Calculated properties

According to DFT-PBEsol, LiIrSe2 (space group P-3m1) has a Debye temperature Θ$_{D}$ from the average sound velocity of 280.0 K.
At the DFT-r2SCAN level, NaBO$_{2}$ (space group #122) shows a density ρ of 3.236 g/cc, a mean nearest-neighbour (NN) spacing of 1.687 Å, a lattice parameter a of 4.607 Å, a c-axis lattice parameter of 6.363 Å and an average nearest-neighbor distance at the 4-coordinate Na site of 2.267 Å. Experimentally, NaBO2 (hexagonal, R-3c) has a density of 2.464 g/cm³.
According to DFT (LDA), AlGa$_{3}$TiO$_{8}$ (space group #8) (remark: doubtful) has an electron effective mass m* of 1.20 m_e.
At the DFT-r2SCAN level, LiNb3O8 (space group C2/c) shows a density ρ of 4.981 g/cc, a mean nearest-neighbour (NN) spacing of 1.897 Å, a lattice parameter a of 9.471 Å, a lattice constant b of 11.60 Å, a c-axis lattice parameter of 5.021 Å and a β angle of the conventional unit cell of 90.96 degrees.
According to DFT-PBEsol, SrIrCuZn (space group #160) has a lattice parameter a of 4.298 Å, a c-axis lattice parameter of 15.56 Å, a density ρ of 8.180 g/cc and a mean nearest-neighbour (NN) spacing of 2.594 Å.
According to DFT-r2SCAN, Sr2GeO4 (space group Ama2) (-1% biaxial strain in the (010) plane) has a maximum distance from O to its first-shell neighbors of 1.771 Å and a perpendicular strain ε$_{⊥}$ along the (010) normal of 1.510 %.
At the DFT-r2SCAN level, AuInSTe (space group #9) shows a lowest zone-center optical phonon frequency (negative if imaginary) of 20.45 cm-1.
According to DFT-PBEsol, RbBaSb (space group P63/mmc) has a ΔH$_{f}$ of -0.60 eV atom⁻¹.